Computed values

Calculations on diffusion of the Sc self-interstitial along the Σ11 (113)[1-10] symmetric tilt grain boundary in L12 Al3Sc with PBEsol (remark: not checked against measurements; a path might leave an antisite behind) yield a migration barrier (along [1-10]) of 1.65 eV.

With r2SCAN, we obtain for Pt on Al's site paired with one Al vacancy in Pt2Al3 (space group P-3m1) (remark: this method missed its lab check on diffusion in compounds; its lowest form is 2 × Al vacancy plus Pt interstitial) a migration barrier (in the basal plane) of 1.34 eV, an activation energy of diffusion, formation plus migration (in the basal plane, stoichiometric crystal at 300 °C) of 5.43 eV, a migration barrier counted from the lowest metastable state on its path (in the basal plane) of 1.19 eV and a saddle-point energy relative to the unreconstructed defect (in the basal plane) of 1.02 eV.